With DFT-r2SCAN, we obtain for TaNbCr4 (space group F-43m) a principal component of the electric field gradient at the tantalum site of 0.00 ×10²¹ V/m², a principal component of the electric field gradient at the niobium site of 0.00 ×10²¹ V/m², a principal component of the electric field gradient at the chromium site of -1.71 ×10²¹ V/m², a η_Q(Cr) of 0.00, an absolute value of eQV_zz/h at the chromium nucleus of 6.19 MHz and a highest zero-field quadrupole resonance frequency of the Cr nuclei of 3.09 MHz.

With r²SCAN+rVV10, we obtain for triclinic C30H28N2S16 (space group P-1) a principal component of the electric field gradient at the nitrogen site of -9.74 ×10²¹ V/m², a η_Q(N) of 0.26, an absolute value of eQV_zz/h at the nitrogen nucleus of 4.81 MHz and a highest zero-field quadrupole resonance frequency of the N nuclei of 3.92 MHz.